Computed values

## CHCCHC(C)CHC* → CCHC(C)CHC* + CH* on Ru(10-11)
RPBE//rev-vdW-DF2 results
transition-state energy relative to the adsorbed reactant: 0.65 eV

## CH3C(CH)CH* → CH3CCH* + CH* on Mo(110)
optB88-vdW//rev-vdW-DF2 results
remark: the same calculation in rev-vdW-DF2 missed its lab check
transition-state energy relative to the adsorbed reactant: 0.32 eV